Simulation summary

| Crystal | Space group | System | Method | Remark | Result |
|---|---|---|---|---|---|
| paramontroseite VO$_{2}$ | - | -2% biaxial strain in the (001) plane | HSE06 | - | magnetic moment per atom 0.3 Bohr magnetons per atom |
| AuCu$_{2}$SbS$_{4}$ | I$\bar{4}$2m | +2% uniaxial strain along [001], other dimensions held | HSE06 | doubtful | calculated band gap E$_{g}$ 0.5 eV |
| ScHfTi$_{2}$Sb$_{2}$ | I4mm | - | r²SCAN+SOC | - | cell volume per atom 20 Å³ per atom |
| NbRuFe$_{4}$ | F$\bar{4}$3m | - | r2SCAN | - | density of states within about 0.2 eV of the Fermi energy 0.815 states/eV per atom; spin polarization near the Fermi level -41.23 %; maximum site-projected spin moment 2.747 Bohr magnetons |
| IrGe$_{2}$ | Pnnm | - | HSE12s | - | lowest optical-branch frequency at the BZ center (negative for an imaginary mode) 68.16 cm⁻¹ |
| BaCa$_{4}$Te$_{5}$ | C2/m | - | AM05 | doubtful: it includes the strain energy of another functional's geometry | ΔE$_{f}$ -1.6 eV per atom |
| MgBe$_{3}$Te$_{4}$ | P$\bar{4}$3m | - | B3LYP | - | calculated band gap E$_{g}$ 3.5 eV |
| CsKAsH | P3m1 | on the lattice of CsKPH | LDA | doubtful: it relaxed to a cell whose proportions differ from the given one's by over 8%; without LO-TO splitting | highest optical phonon frequency at Γ 1814 cm⁻¹ |
| Sc3Rh2Pt | P4/mmm | - | LDA | doubtful | density of states within about 0.2 eV of the Fermi energy 0.475 states/eV per atom |
| Na$_{2}$SrSnBr$_{6}$ | R3 | - | r2SCAN | - | cell volume per atom 33 Å³ per atom |
| SiSeS | P2$_{1}$ | - | r²SCAN+D4 | - | cell volume per atom 25 Å³ per atom |
| RbScF$_{2}$Cl$_{2}$ | P4/mmm | - | r2SCAN | - | cell volume per atom 23 Å³ per atom |